Sc$_4$AgZn$_3$ [P4/mmm] by r2SCAN meta-GGA -> mean atoms-in-molecules (AIM) basin volume for Sc 12.3 Å3, mean atoms-in-molecules (AIM) basin volume for Ag 27.4 Å3, mean atoms-in-molecules (AIM) basin volume for Zn 24.7 Å3